With DFT (PBE), we obtain for monoclinic La2LuMnO6 in P2_1/c, no. 14 a volume per atom of 13.7 Å³ per atom.
With r²SCAN+rVV10, we obtain for orthorhombic RhGeAs in Pmn2_1, no. 31 a net magnetization of 0.00 μ_B/atom.
Calculations on Mg3UN4 in I4/mmm with DFT (r2SCAN) yield a volume per atom of 11.4 Å³ per atom.
With DFT (r2SCAN), we obtain for rhombohedral RbNa2Au3Te3 in R-3c, no. 167 a calculated band gap Eg of 2.06 eV.
With r²SCAN+U, we obtain for orthorhombic Cs2VO3 in Cmcm, no. 63 an E_f of -2.21 eV/atom.
With r²SCAN+U, we obtain for monoclinic BaFeO3 in C2/m, no. 12 a crystallographic density Dx of 5.96 g/cm3. In the lab, BaFeO3 (perovskite type) shows a density of 6.303 g/cm³ (X-ray cell volume).
With hybrid DFT (HSE06), we obtain for rhombohedral Ge2SeI2 in R-3m, no. 166 a calculated band gap Eg of 1.45 eV.
With AFQMC on cohesion (against r²SCAN), we obtain for tetragonal Rb2CdF4 in I4/mmm, no. 139 a ΔE_coh (AFQMC − DFT) of -0.02 eV/atom.
Calculations on cubic Tl2AgCuF6 in Fm-3m, no. 225 with r²SCANh yield a maximum atomic magnetic moment μ_max of 1.18 Bohr magnetons, a saturation magnetic polarisation Js of 0.00 T and a ferromagnetic stabilization energy relative to the lowest competing magnetic order of -31 meV per magnetic atom.
With r²SCAN+rVV10, we obtain for monoclinic Si2O3(OH)2 in C2, no. 5 an E_f of -2.36 eV/atom. Measurements on Si2O3(OH)2 (phase not stated) find a formation enthalpy of -499.2 kcal/mol (298 K).
With DFT (r2SCAN), we obtain for monoclinic Li5TcO6 in C2/m, no. 12 an ε_elec from r2SCAN of 5.11.
With DFT (r2SCAN), we obtain for MnMoN2 in R3m a calculated minimum vertical gap between the valence and conduction bands of 0.87 eV.
Calculations on orthorhombic BaAlF5 in P2_12_12_1, no. 19 (gap: HSE06, wavelength: 589, thickness: 500) with r²SCAN with independent particles and HSE06's gap yield an ion-clamped dielectric constant within the independent-particle approximation (IPA) of 2.17.
With r²SCAN+U, we obtain for CsFeF4 in P-62m a volume per atom of 17.6 Å³ per atom.
With r²SCAN+rVV10, we obtain for triclinic W2MoO2Br11 in P1, no. 1 a crystallographic density Dx of 4.81 g/cm3, an energy above the lowest-energy combination of other phases of 22 meV/atom and an atomisation energy per atom of 3.72 eV/atom.
With HSE06+D3, we obtain for TlTbP2Se6 in P21 (remark: 4f moments left out) a net magnetization of 0.00 μ_B/atom.